We ran GFN1-xTB (tight binding) on gallium phosphide ([110]–[001] shear strain: +3%) and found that its lowest optical phonon at the zone centre (negative if imaginary) is 291.9 cm⁻¹.

When AlSb (space group F-43m) (-2.4% biaxial strain in the (001) plane) is calculated with PET-MAD-S 1.6+D3(BJ) (machine-learned potential), the lowest optical phonon at the zone centre (negative if imaginary) is 318.0 cm⁻¹.

When perovskite cesium cadmium fluoride (under uniaxial strain of +2% in the [110] direction, other dimensions fixed) is calculated with DFT-PBEsol, the lowest optical phonon at the zone centre (negative if imaginary) is 69.78 cm⁻¹.

When a nanosheet of MoSSe (biaxial in-plane strain ε = +4.8%) is calculated with Stillinger-Weber (force field), the lowest optical phonon at the zone centre (negative if imaginary) is 121.5 cm⁻¹.

We ran PET-MAD-S 1.6 (machine-learned potential) on TiLu2Ba (space group P-6m2) and found that its lowest optical phonon at the zone centre (negative if imaginary) is 12.43 cm⁻¹.

When IrRu2HfO8 (space group Pmmm) is calculated with MACE-MPA-0 (machine-learned potential), the lowest optical phonon at the zone centre (negative if imaginary) is 62.75 cm⁻¹.

When Li2Sc (space group I4/mmm) (in the ScAg2 lattice) is calculated with PW91, the lowest optical phonon at the zone centre (negative if imaginary) is 290.0 cm⁻¹.

We ran DFT-PBEsol on AuCu3-type lanthanum tristannide (under uniaxial strain of +2.25% in the [001] direction, other dimensions fixed) and found that its lowest optical phonon at the zone centre (negative if imaginary) is 52.01 cm⁻¹.

We ran MACE-MPA-0 (machine-learned potential) on TiZrTa2O8 (space group Pmm2) and found that its lowest optical phonon at the zone centre (negative if imaginary) is -172.4 cm⁻¹.

When Mo5Ru3 (space group C2/m) is calculated with PET-MAD-S 1.6 (machine-learned potential), the lowest optical phonon at the zone centre (negative if imaginary) is -66.09 cm⁻¹.

We ran DFT-PBE on lanthanum iodide (space group P6_3/m) and found that its lowest optical phonon at the zone centre (negative if imaginary) is 41.25 cm⁻¹.

When GeSi2 (space group C2/m) (biaxial ε∥ = +3%, (001) plane) is calculated with GFN1-xTB (tight binding), the lowest optical phonon at the zone centre (negative if imaginary) is 91.21 cm⁻¹.

We ran DFT (LDA) on NiRuSi2 (space group P2_1) (biaxial ε∥ = -0.8%, (100) plane) and found that its lowest optical phonon at the zone centre (negative if imaginary) is 142.6 cm⁻¹.

We ran PET-OMat-S (machine-learned potential) on CaCrCl5 (space group C2/c) and found that its lowest optical phonon at the zone centre (negative if imaginary) is -25.68 cm⁻¹.

We ran DFT (LDA) on InAl2As2Sb (space group Imm2) and found that its lowest optical phonon at the zone centre (negative if imaginary) is 53.75 cm⁻¹.

We ran SevenNet-l3i5 (machine-learned potential) on Al3CuPt (space group P-3m1) and found that its lowest optical phonon at the zone centre (negative if imaginary) is 46.56 cm⁻¹.

We ran DFT-PBEsol on Sr2HfTiO6 (space group Pmm2) and found that its lowest optical phonon at the zone centre (negative if imaginary) is -140.1 cm⁻¹.

We ran PET-OMAD-S (machine-learned potential) on Pb2Sc2CP2 (space group P-6m2) and found that its lowest optical phonon at the zone centre (negative if imaginary) is 41.58 cm⁻¹.

When lithium gallium selenide (space group I-42d) is calculated with DFT-PBE, the lowest optical phonon at the zone centre (negative if imaginary) is 71.79 cm⁻¹.

When Si2CGe (space group I-42d) is calculated with DFT-r2SCAN, the lowest optical phonon at the zone centre (negative if imaginary) is 163.6 cm⁻¹.

We ran MACE-MPA-0 (machine-learned potential) on MnFe2Co (space group P-6m2) and found that its lowest optical phonon at the zone centre (negative if imaginary) is 86.81 cm⁻¹.

We ran PET-OMat-S (machine-learned potential) on ZnNaHCl2 (space group Pmmm) and found that its lowest optical phonon at the zone centre (negative if imaginary) is -44.65 cm⁻¹.

We ran DFT-PBEsol on AlBiS3 (space group R3c) and found that its lowest optical phonon at the zone centre (negative if imaginary) is 62.90 cm⁻¹, its mean electronic relative permittivity is 10.74 and its long-wavelength refractive index (mean over directions) is 3.277.

When wurtzite InP (space group P63mc) (+1.6% uniaxial strain along [1-100]) is calculated with Vashishta (force field), the lowest optical phonon at the zone centre (negative if imaginary) is 71.02 cm⁻¹.